Relaxed structures from a DFT study of interstitial B at the Si core of the Frank partial of vacancy type in SiC (P63mc)

They can include metastable forms and reference structures, such as a clean host or a free molecule. Learned potentials proposed many of the starting structures, and made any amorphous part.

The defect in the dipole's cell (BC360Si360, net moment 1 μB), relaxed in r2SCAN:
721
Lattice="15.9459 -19.0004 0.0069 16.0182 19.0004 0.1043 0 0 12.3107" pbc="T T T"
C 14.191 -6.488 0.045
C 21.253 -8.992 0.051
Si 24.797 -8.028 0.07
C 19.478 -6.546 0.062
C 24.794 -6.15 0.074
Si 15.975 -5.932 0.058
Si 21.233 -5.867 0.064
C 16.021 -4.061 0.087
C 21.247 -4 0.076
C 10.704 -3.709 0.061
Si 17.781 -3.442 0.085
Si 12.542 -3.336 0.091
C 17.855 -1.569 0.108
Si 16.116 -0.935 0.128
Si 21.339 -0.919 0.08
C 21.178 0.892 0.089
Si 19.483 1.546 0.117
C 8.987 2.867 0.115
C 14.29 3.411 0.144
C 19.486 3.415 0.113
Si 10.731 3.75 0.144
Si 21.251 3.973 0.093
Si 16.029 4.056 0.127
C 10.689 5.609 0.109
Si 7.12 5.75 0.064
C 21.281 5.835 0.094
C 16.011 5.929 0.108
Si 12.458 6.379 0.109
Si 17.774 6.566 0.099
C 7.129 7.66 0.064
C 12.468 8.258 0.092
C 17.771 8.459 0.085
Si 10.66 8.689 0.084
Si 15.994 9.077 0.086
C 10.661 10.573 0.069
C 12.684 -1.511 0.167
Si 10.973 -0.869 0.221
C 16.111 0.929 0.154
Si 14.377 1.551 0.182
C 11.036 0.92 0.279
Si 9.217 1.025 0.39
Si 6.354 0.229 1.224
C 7.995 -3.321 1.407
Si 4.457 -2.308 1.425
C 4.494 -0.358 1.354
Si 0.797 0.324 1.447
C 16.792 -16.752 1.485
C 18.624 -14.198 1.525
C 13.244 -14.034 1.517
Si 15.04 -13.486 1.524
Si 20.41 -13.516 1.549
C 15.047 -11.568 1.547
C 9.733 -11.103 1.527
Si 13.289 -10.822 1.542
C 7.945 -8.393 1.507
Si 11.513 -8.149 1.541
C 6.164 -5.68 1.481
Si 7.968 -5.228 1.465
C 2.63 -2.904 1.457
Si 24.269 -1.071 1.55
C 25.31 0.474 1.544
Si 22.158 1.487 1.498
C 6.351 2.287 1.48
Si 2.67 2.878 1.478
C 20.405 -11.585 1.574
Si 18.61 -10.995 1.562
C 18.598 -9.094 1.579
C 13.266 -8.93 1.556
C 23.924 -8.738 1.604
Si 16.828 -8.458 1.574
Si 22.118 -8.3 1.595
C 16.838 -6.569 1.595
C 22.115 -6.427 1.606
C 11.516 -6.266 1.556
Si 18.602 -5.942 1.601
Si 13.334 -5.833 1.586
Si 23.858 -5.69 1.612
C 18.632 -4.07 1.621
C 13.391 -3.983 1.626
C 23.827 -3.853 1.62
Si 15.173 -3.419 1.631
Si 20.374 -3.423 1.607
Si 9.813 -3.012 1.603
Si 25.5 -2.966 1.609
C 29.114 -2.931 1.595
C 20.46 -1.564 1.617
Si 18.697 -0.939 1.643
C 30.906 -0.305 1.575
Si 27.217 0.537 1.573
C 27.386 2.528 1.602
Si 29.203 3.03 1.603
Si 8.037 3.311 1.628
C 22.111 3.323 1.635
Si 23.902 3.776 1.605
C 8.031 5.223 1.615
C 23.94 5.628 1.618
C 18.645 5.923 1.641
Si 25.761 5.997 1.619
Si 9.777 6.103 1.64
Si 15.126 6.537 1.644
Si 20.423 6.491 1.633
C 9.798 7.988 1.625
Si 7.983 8.381 1.605
C 15.124 8.423 1.628
C 20.422 8.377 1.621
Si 23.996 8.715 1.618
Si 13.33 8.945 1.627
Si 18.659 9.07 1.621
C 13.32 10.845 1.612
C 18.644 10.97 1.608
Si 11.512 11.306 1.607
Si 22.203 11.409 1.605
Si 16.861 11.631 1.607
C 11.497 13.223 1.599
C 16.843 13.553 1.594
Si 13.221 14.093 1.597
Si 18.64 14.171 1.585
Si 14.978 16.757 1.579
C 15.267 -1.555 1.669
Si 13.54 -0.915 1.702
C 13.558 0.927 1.732
C 18.682 0.922 1.682
Si 16.943 1.56 1.69
C 11.676 3.324 1.694
C 16.895 3.436 1.668
Si 13.407 3.992 1.68
Si 18.644 4.048 1.653
C 13.371 5.844 1.651
C 9.944 -1.179 1.79
Si 11.82 1.509 1.791
C 8.759 -0.069 2.039
C 7.28 -0.562 2.609
Si 7.178 -2.513 2.902
Si 3.569 0.305 2.928
C 14.057 -16.688 3.033
Si 15.884 -16.096 3.031
Si 8.846 -7.854 3.045
C 8.83 -5.954 3.022
Si 5.312 -4.952 3.013
C 5.345 -3.006 2.974
C 1.725 -0.325 2.973
C 3.592 2.238 3.007
Si 5.407 2.909 3.029
C 15.923 -14.17 3.058
Si 17.719 -13.555 3.068
Si 12.393 -13.295 3.06
C 17.722 -11.635 3.095
C 12.389 -11.382 3.077
Si 15.946 -10.969 3.09
Si 21.266 -10.881 3.121
Si 10.639 -10.572 3.068
C 15.935 -9.073 3.107
C 21.253 -8.99 3.128
C 10.601 -8.68 3.074
Si 14.177 -8.366 3.101
Si 19.473 -8.433 3.123
Si 24.798 -8.029 3.144
C 14.191 -6.488 3.123
C 19.478 -6.541 3.14
C 24.797 -6.152 3.144
Si 15.975 -5.932 3.137
Si 21.232 -5.862 3.145
Si 10.657 -5.574 3.094
Si 26.526 -5.259 3.145
C 10.704 -3.709 3.139
Si 22.964 -3.291 3.145
C 26.495 -3.325 3.143
Si 28.172 -2.321 3.135
C 23.159 -1.259 3.15
C 28.09 -0.264 3.122
B 22.832 0.437 3.122
Si 29.979 0.357 3.119
Si 24.636 1.248 3.125
C 24.718 3.075 3.147
Si 26.571 3.334 3.147
C 5.387 4.874 3.08
Si 7.12 5.751 3.142
C 7.129 7.66 3.141
C 10.662 10.573 3.147
C 21.305 10.838 3.146
C 15.976 10.98 3.149
Si 14.177 11.555 3.148
Si 19.54 11.581 3.143
C 14.149 13.496 3.137
C 19.529 13.502 3.127
Si 15.932 14.188 3.131
C 15.907 16.117 3.118
Si 17.731 16.75 3.1
C 16.022 -4.061 3.166
C 21.238 -3.979 3.158
Si 17.782 -3.443 3.167
Si 12.542 -3.337 3.169
C 17.861 -1.57 3.191
C 12.683 -1.511 3.244
Si 21.21 -0.998 3.183
Si 16.118 -0.937 3.208
C 16.111 0.927 3.229
C 21.27 0.864 3.23
Si 19.545 1.548 3.209
C 8.987 2.867 3.192
C 14.291 3.411 3.221
C 19.507 3.406 3.193
Si 10.731 3.75 3.221
Si 21.271 3.951 3.184
Si 16.03 4.056 3.205
C 26.612 5.249 3.158
C 10.688 5.609 3.186
C 21.289 5.819 3.17
C 16.011 5.929 3.185
Si 23.085 6.314 3.157
Si 12.457 6.379 3.186
Si 17.774 6.565 3.176
C 23.08 8.192 3.156
C 12.468 8.258 3.169
C 17.77 8.458 3.162
Si 10.66 8.689 3.162
Si 21.326 8.946 3.156
Si 15.994 9.077 3.163
Si 10.973 -0.869 3.298
Si 14.378 1.551 3.258
C 11.036 0.92 3.356
Si 9.217 1.025 3.467
Si 6.354 0.229 4.302
C 4.494 -0.358 4.431
Si 7.968 -5.228 4.543
C 7.995 -3.321 4.485
C 2.63 -2.904 4.535
Si 4.457 -2.308 4.503
Si 0.798 0.324 4.526
C 16.792 -16.752 4.564
C 18.624 -14.198 4.603
C 13.246 -14.032 4.595
Si 15.041 -13.485 4.601
Si 20.41 -13.516 4.627
C 15.048 -11.567 4.624
C 9.734 -11.101 4.605
Si 18.61 -10.995 4.64
Si 13.29 -10.821 4.62
C 13.266 -8.929 4.633
C 7.945 -8.393 4.584
Si 11.513 -8.149 4.619
C 11.516 -6.266 4.633
C 6.164 -5.679 4.558
C 6.351 2.287 4.558
Si 2.67 2.879 4.556
C 20.405 -11.585 4.651
C 18.598 -9.094 4.656
C 23.924 -8.738 4.679
Si 16.828 -8.458 4.652
Si 22.118 -8.3 4.671
C 16.839 -6.569 4.673
C 22.115 -6.427 4.68
Si 18.602 -5.942 4.683
Si 13.334 -5.833 4.664
Si 23.858 -5.69 4.676
C 18.632 -4.07 4.703
C 13.391 -3.984 4.703
C 23.826 -3.852 4.672
Si 15.173 -3.42 4.71
Si 20.375 -3.424 4.717
Si 9.813 -3.012 4.681
Si 25.502 -2.97 4.681
C 29.115 -2.931 4.674
C 15.267 -1.556 4.747
C 20.461 -1.565 4.747
Si 24.28 -1.076 4.728
Si 18.7 -0.939 4.739
C 30.908 -0.305 4.655
C 25.352 0.457 4.671
Si 27.24 0.534 4.675
C 18.693 0.921 4.742
C 27.392 2.53 4.683
Si 29.206 3.032 4.682
Si 8.037 3.311 4.706
C 22.12 3.317 4.726
C 16.897 3.436 4.742
Si 23.906 3.785 4.698
Si 18.647 4.047 4.734
C 8.031 5.223 4.693
C 23.942 5.634 4.691
C 13.371 5.844 4.728
C 18.646 5.922 4.714
Si 25.764 6 4.701
Si 9.777 6.103 4.718
Si 15.126 6.537 4.721
Si 20.424 6.49 4.706
C 9.797 7.988 4.703
Si 7.983 8.381 4.682
C 15.124 8.423 4.705
C 20.422 8.376 4.695
Si 23.997 8.716 4.695
Si 13.33 8.945 4.705
Si 18.66 9.069 4.697
C 13.32 10.845 4.689
C 18.644 10.97 4.685
Si 11.512 11.306 4.685
Si 22.203 11.409 4.682
Si 16.861 11.631 4.685
C 11.497 13.223 4.678
C 16.843 13.553 4.672
Si 13.222 14.093 4.675
Si 18.64 14.171 4.662
Si 14.979 16.757 4.658
Si 13.54 -0.915 4.779
C 13.558 0.927 4.807
Si 16.951 1.56 4.756
C 11.676 3.324 4.771
Si 13.407 3.992 4.756
C 9.944 -1.179 4.867
Si 11.82 1.509 4.868
Si 22.234 1.48 4.929
C 8.759 -0.07 5.117
C 7.28 -0.563 5.687
Si 7.178 -2.513 5.979
Si 3.569 0.305 6.006
C 14.056 -16.689 6.112
Si 15.883 -16.096 6.11
C 15.922 -14.17 6.136
Si 17.719 -13.555 6.146
Si 12.393 -13.293 6.138
Si 10.64 -10.571 6.147
Si 8.846 -7.854 6.123
C 8.83 -5.954 6.099
Si 5.312 -4.952 6.09
C 5.345 -3.006 6.052
C 1.725 -0.325 6.052
C 3.592 2.238 6.085
Si 5.407 2.909 6.107
C 17.722 -11.635 6.173
C 12.391 -11.38 6.155
Si 15.946 -10.969 6.168
Si 21.267 -10.882 6.198
C 15.936 -9.073 6.185
C 21.253 -8.992 6.205
C 10.601 -8.679 6.152
Si 14.177 -8.366 6.179
Si 19.473 -8.435 6.201
Si 24.797 -8.028 6.218
C 14.191 -6.488 6.2
C 19.478 -6.546 6.218
C 24.794 -6.15 6.214
Si 15.976 -5.932 6.215
Si 21.233 -5.867 6.226
Si 10.657 -5.574 6.172
Si 26.523 -5.256 6.224
C 16.021 -4.061 6.244
C 21.249 -4.001 6.24
C 10.704 -3.709 6.216
Si 17.781 -3.442 6.248
Si 12.542 -3.337 6.246
Si 22.985 -3.305 6.234
C 26.49 -3.326 6.223
Si 28.169 -2.323 6.213
C 23.153 -1.414 6.225
C 28.097 -0.267 6.206
Si 29.98 0.356 6.202
Si 24.491 1.276 6.167
C 24.73 3.106 6.23
Si 26.565 3.33 6.229
C 5.387 4.874 6.158
C 26.617 5.254 6.236
Si 7.12 5.75 6.22
C 21.284 5.831 6.244
Si 23.083 6.317 6.235
C 7.129 7.66 6.219
C 23.08 8.195 6.233
C 12.468 8.259 6.247
C 17.771 8.458 6.238
Si 10.66 8.689 6.24
Si 21.325 8.946 6.232
Si 15.994 9.077 6.24
C 10.661 10.573 6.224
C 21.305 10.839 6.222
C 15.976 10.98 6.227
Si 14.177 11.555 6.226
Si 19.54 11.581 6.221
C 14.149 13.496 6.215
C 19.529 13.502 6.204
Si 15.931 14.188 6.209
C 15.907 16.116 6.196
Si 17.731 16.75 6.178
C 17.856 -1.569 6.272
C 12.683 -1.511 6.321
Si 16.117 -0.935 6.286
Si 21.348 -0.916 6.281
C 16.114 0.929 6.299
C 21.226 0.898 6.343
Si 19.515 1.543 6.3
Si 14.379 1.551 6.332
C 8.987 2.867 6.269
C 14.291 3.411 6.297
C 19.493 3.413 6.271
Si 10.731 3.75 6.298
Si 21.259 3.966 6.269
Si 16.031 4.056 6.281
C 10.689 5.609 6.264
C 16.011 5.929 6.26
Si 12.457 6.379 6.264
Si 17.774 6.565 6.252
Si 10.973 -0.869 6.376
C 11.035 0.92 6.432
Si 9.216 1.025 6.544
Si 6.354 0.229 7.38
C 4.494 -0.358 7.509
C 16.792 -16.752 7.642
C 6.163 -5.679 7.636
Si 7.968 -5.228 7.62
C 7.995 -3.321 7.563
C 2.63 -2.904 7.613
Si 4.457 -2.308 7.581
Si 0.797 0.324 7.605
C 6.351 2.287 7.636
Si 2.67 2.878 7.634
C 18.624 -14.199 7.681
C 13.243 -14.035 7.673
Si 15.039 -13.487 7.679
Si 20.41 -13.516 7.705
C 15.047 -11.568 7.702
C 20.405 -11.585 7.729
C 9.735 -11.1 7.682
Si 18.61 -10.996 7.718
Si 13.29 -10.822 7.698
C 18.598 -9.095 7.734
C 13.266 -8.929 7.712
Si 16.828 -8.458 7.73
C 7.945 -8.392 7.662
Si 22.119 -8.304 7.75
Si 11.513 -8.149 7.697
C 11.516 -6.266 7.711
Si 13.334 -5.833 7.741
C 30.907 -0.306 7.735
C 25.286 0.463 7.71
Si 27.199 0.53 7.737
C 16.842 13.553 7.75
Si 18.64 14.171 7.74
Si 14.977 16.756 7.736
C 23.926 -8.739 7.757
C 16.84 -6.568 7.751
C 22.117 -6.436 7.76
Si 18.605 -5.94 7.76
Si 23.863 -5.704 7.762
C 18.638 -4.068 7.779
C 13.39 -3.983 7.781
C 23.839 -3.886 7.764
Si 15.172 -3.419 7.787
Si 20.387 -3.41 7.783
Si 9.813 -3.012 7.758
Si 25.489 -2.959 7.764
C 29.113 -2.932 7.752
C 15.266 -1.555 7.824
C 20.476 -1.555 7.801
Si 24.221 -1.076 7.763
Si 18.717 -0.938 7.81
C 18.662 0.923 7.828
Si 16.937 1.561 7.838
C 27.382 2.522 7.76
Si 29.198 3.027 7.76
Si 8.037 3.311 7.784
C 11.676 3.324 7.848
C 22.1 3.344 7.805
C 16.89 3.437 7.82
Si 23.89 3.789 7.771
Si 13.407 3.992 7.833
Si 18.64 4.051 7.81
C 8.031 5.223 7.77
C 23.939 5.641 7.77
C 13.371 5.844 7.805
C 18.643 5.926 7.792
Si 25.761 6 7.777
Si 9.778 6.102 7.795
Si 15.127 6.537 7.798
Si 20.421 6.495 7.784
C 9.799 7.987 7.781
Si 7.984 8.38 7.76
C 15.124 8.423 7.782
C 20.421 8.38 7.773
Si 23.997 8.716 7.773
Si 13.33 8.945 7.782
Si 18.659 9.071 7.774
C 13.319 10.845 7.767
C 18.643 10.971 7.762
Si 11.511 11.306 7.763
Si 22.202 11.409 7.76
Si 16.86 11.631 7.763
C 11.495 13.222 7.756
Si 13.219 14.093 7.753
C 9.945 -1.179 7.945
Si 13.539 -0.914 7.857
C 13.557 0.927 7.882
Si 11.82 1.509 7.944
Si 22.183 1.482 7.902
C 8.759 -0.069 8.194
C 7.281 -0.562 8.764
C 5.345 -3.006 9.129
Si 7.178 -2.513 9.057
C 1.725 -0.326 9.13
Si 3.569 0.305 9.084
C 14.052 -16.691 9.189
Si 15.881 -16.098 9.187
C 15.921 -14.172 9.214
Si 17.718 -13.555 9.224
Si 12.388 -13.298 9.215
C 12.388 -11.383 9.233
Si 15.945 -10.969 9.246
Si 10.64 -10.572 9.224
C 10.6 -8.679 9.23
Si 8.846 -7.854 9.201
C 8.83 -5.954 9.177
Si 10.657 -5.574 9.249
Si 5.312 -4.952 9.168
Si 24.442 1.266 9.222
C 3.591 2.238 9.163
Si 5.407 2.909 9.184
C 5.387 4.874 9.236
C 17.721 -11.636 9.25
Si 21.267 -10.883 9.276
C 15.936 -9.074 9.263
C 21.253 -8.994 9.283
Si 14.177 -8.366 9.256
Si 19.473 -8.435 9.278
Si 24.8 -8.034 9.3
C 14.192 -6.488 9.278
C 19.478 -6.547 9.296
C 24.799 -6.163 9.3
Si 15.976 -5.931 9.292
Si 21.233 -5.867 9.3
Si 26.52 -5.255 9.301
C 16.022 -4.061 9.321
C 21.248 -4.004 9.313
C 10.704 -3.709 9.294
Si 17.784 -3.44 9.321
Si 12.542 -3.336 9.324
Si 22.985 -3.309 9.303
C 26.489 -3.327 9.3
Si 28.161 -2.324 9.29
C 17.858 -1.569 9.344
C 23.141 -1.417 9.301
Si 21.34 -0.908 9.337
C 28.074 -0.269 9.277
Si 29.968 0.356 9.276
C 8.987 2.867 9.347
C 24.71 3.096 9.299
Si 26.549 3.32 9.302
C 19.486 3.418 9.348
Si 21.252 3.973 9.339
C 26.61 5.247 9.313
C 10.689 5.609 9.342
Si 7.12 5.75 9.297
C 21.28 5.839 9.325
C 16.01 5.93 9.339
Si 23.08 6.32 9.312
Si 12.459 6.378 9.342
Si 17.773 6.568 9.33
C 7.13 7.66 9.297
C 23.079 8.197 9.311
C 12.469 8.257 9.325
C 17.77 8.46 9.317
Si 10.662 8.687 9.318
Si 21.324 8.947 9.311
Si 15.994 9.077 9.318
C 10.664 10.569 9.302
C 21.304 10.839 9.301
C 15.975 10.98 9.305
Si 14.176 11.555 9.304
Si 19.54 11.581 9.299
C 14.148 13.496 9.293
C 19.528 13.502 9.282
Si 15.931 14.187 9.287
C 15.906 16.116 9.274
Si 17.73 16.749 9.256
C 12.683 -1.51 9.399
Si 16.119 -0.935 9.362
C 16.101 0.929 9.379
C 21.213 0.911 9.385
Si 19.505 1.546 9.368
Si 14.373 1.551 9.41
C 14.288 3.412 9.375
Si 10.731 3.749 9.376
Si 16.027 4.057 9.358
Si 10.973 -0.868 9.453
C 11.037 0.92 9.51
Si 9.217 1.025 9.622
Si 6.354 0.229 10.457
C 7.995 -3.321 10.64
C 4.494 -0.358 10.587
C 16.791 -16.753 10.719
C 7.945 -8.393 10.74
C 6.163 -5.68 10.714
Si 7.968 -5.228 10.698
C 2.63 -2.904 10.69
Si 4.457 -2.308 10.659
Si 0.795 0.323 10.681
C 6.351 2.287 10.713
Si 2.67 2.878 10.711
C 18.623 -14.199 10.758
C 13.241 -14.036 10.75
Si 15.037 -13.488 10.756
Si 20.41 -13.516 10.782
C 15.046 -11.569 10.78
C 20.405 -11.585 10.807
C 9.734 -11.102 10.76
Si 18.61 -10.996 10.795
Si 13.289 -10.822 10.775
C 18.598 -9.095 10.811
C 13.266 -8.93 10.789
C 23.926 -8.739 10.838
Si 16.828 -8.458 10.807
Si 22.119 -8.304 10.827
Si 11.512 -8.149 10.774
C 16.84 -6.569 10.828
C 22.117 -6.436 10.838
C 11.516 -6.266 10.789
Si 18.604 -5.94 10.835
Si 13.334 -5.833 10.819
Si 23.863 -5.703 10.838
C 23.838 -3.885 10.842
Si 20.385 -3.411 10.849
Si 9.813 -3.012 10.836
Si 25.487 -2.957 10.838
C 29.111 -2.931 10.829
Si 24.216 -1.073 10.823
C 30.903 -0.306 10.809
C 25.274 0.467 10.783
Si 27.189 0.53 10.812
C 27.378 2.521 10.835
Si 29.196 3.026 10.836
Si 23.885 3.787 10.84
C 8.031 5.223 10.848
C 23.937 5.639 10.847
Si 7.984 8.38 10.838
C 13.319 10.845 10.845
C 18.643 10.971 10.841
Si 11.511 11.306 10.84
Si 22.202 11.408 10.838
Si 16.86 11.631 10.84
C 11.495 13.222 10.834
C 16.843 13.553 10.827
Si 13.219 14.093 10.83
Si 18.64 14.171 10.818
Si 14.975 16.756 10.813
C 18.636 -4.068 10.855
C 13.391 -3.983 10.858
Si 15.173 -3.419 10.864
C 15.266 -1.554 10.901
C 20.472 -1.557 10.868
Si 13.54 -0.914 10.935
Si 18.713 -0.938 10.88
C 18.647 0.922 10.898
Si 22.171 1.48 10.904
Si 16.928 1.561 10.912
Si 8.037 3.311 10.861
C 11.676 3.324 10.927
C 22.095 3.345 10.875
C 16.887 3.438 10.899
Si 13.407 3.992 10.912
Si 18.637 4.052 10.884
C 13.372 5.844 10.884
C 18.642 5.927 10.872
Si 25.759 5.998 10.853
Si 9.778 6.102 10.873
Si 15.127 6.537 10.877
Si 20.42 6.497 10.862
C 9.799 7.987 10.858
C 15.124 8.423 10.861
C 20.42 8.381 10.853
Si 23.996 8.715 10.851
Si 13.331 8.945 10.86
Si 18.659 9.071 10.853
C 9.945 -1.179 11.023
C 13.558 0.928 10.965
Si 11.82 1.509 11.024
C 8.76 -0.069 11.272
C 7.281 -0.562 11.842
Si 7.178 -2.513 12.135
Si 5.312 -4.952 12.246
C 5.345 -3.006 12.207
C 1.724 -0.325 12.206
Si 3.569 0.305 12.161
C 3.591 2.238 12.24
C 14.053 -16.69 12.265
Si 15.882 -16.097 12.264
C 15.921 -14.171 12.291
Si 17.718 -13.555 12.301
Si 12.39 -13.296 12.292
C 17.721 -11.635 12.328
C 12.389 -11.382 12.31
Si 15.945 -10.969 12.323
Si 10.639 -10.573 12.301
C 15.935 -9.073 12.34
C 10.6 -8.68 12.308
Si 14.177 -8.367 12.334
Si 8.846 -7.854 12.278
C 8.83 -5.954 12.255
Si 10.657 -5.574 12.327
Si 24.452 1.275 12.299
Si 5.407 2.909 12.262
C 5.387 4.874 12.314
Si 17.731 16.75 12.333
Si 21.267 -10.882 12.354
Si 19.472 -8.435 12.355
Si 26.522 -5.256 12.378
Si 22.983 -3.303 12.372
C 26.488 -3.326 12.377
Si 28.164 -2.323 12.368
C 23.146 -1.411 12.378
C 28.081 -0.267 12.352
Si 29.972 0.357 12.351
C 24.719 3.102 12.37
Si 26.557 3.324 12.374
C 26.613 5.249 12.39
Si 23.082 6.315 12.389
C 23.08 8.193 12.39
Si 21.325 8.946 12.39
C 21.305 10.838 12.379
C 15.976 10.98 12.382
Si 14.176 11.555 12.381
Si 19.54 11.581 12.377
C 14.149 13.496 12.37
C 19.529 13.502 12.36
Si 15.931 14.188 12.364
C 15.907 16.116 12.35
